First-principles data

r2SCAN+rVV10 run on amorphous SiO2 surface with an OH density of 4.1 nm⁻², reaction [C5H13O2Si]* + Ru(chd)(CO)3 → [C5H13O2Si]Ru(chd)(CO)2* + CO (Ru(chd)(CO)3 = tricarbonyl(1,3-cyclohexadiene)ruthenium) at a full inhibitor layer of trimethoxy(propyl)silane (bound by Si(nPr)(OMe)3 + H* → SiC5H13O2* + CH4O; 2.8 per nm²), less one molecule per cell,, A = 1.45 nm² per cell (remark: an unconfirmed saddle; one patch of a glass that a learned potential made; the slab has a lower form) finished: reacting Ru-O distance at the transition state = 2.83 angstrom, reacting Ru-C distance at the transition state = 2.95 angstrom
r2SCAN+rVV10 run on amorphous Al2O3 with 7.2 OH per nm², reaction [C2H3O2]* + Ru(tmm)(CO)3 → [C2H3O2]Ru(tmm)(CO)2* + CO (Ru(tmm)(CO)3 = tricarbonyl(trimethylenemethane)ruthenium) at a full inhibitor layer of acetic acid (bound by AcOH + OH* → C2H3O2* + H2O; 5.4 per nm²), 1.11 nm² cell (remark: an unconfirmed saddle; one patch of a glass that a learned potential made; the reference layer relaxed to a lower form; the slab has a lower form) finished: reacting Ru-O distance at the transition state = 2.71 angstrom, reacting Ru-C distance at the transition state = 2.80 angstrom